hybrid DFT (HSE06) run on alpha-gallium nitride, complex formed by an O-on-N substitution and a vacant Ga site (ON–VGa), charge +1, spin 3/2, about Cs symmetry, nucleus: Ga with 4 N at 1.93 to 1.94 Å, 1.93 Å from the atom with the most spin, mean of 2 alike, the lower in isotropic coupling's size of 2 such (remark: a state with opposed spins is lower; the ground state is unsure; the isotropic part lacks core polarization) finished: isotropic ⁶⁹Ga hyperfine coupling a = -35.3 MHz, axial ⁶⁹Ga hyperfine coupling b (A∥ = a + 2b) = -0.34 MHz